PBE+U gives YCu2Er (Fm-3m, cubic) a D(E) averaged from about 0.2 eV below to about 0.2 eV above EF of 0.583 states/eV per atom, a Fermi-surface average of vF of 4.912 10⁵ m/s, an electron spin polarization in an energy window around EF of -5.20 % and a maximum site-projected spin moment of 2.979 μB. DFT-PBE predicts that HgSO4 (F-43m) (remark: without LO-TO splitting) has an ω_max(Γ) of 1058 1/cm. DFT-PBE gives Sr2TiNbO6 (P4/mmm) a D(E) averaged from about 0.2 eV below to about 0.2 eV above EF of 0.198 states/eV per atom. WC gives Fe8Co7Pt (P4/mmm) a total magnetic moment per atom of 2.16 μB/atom.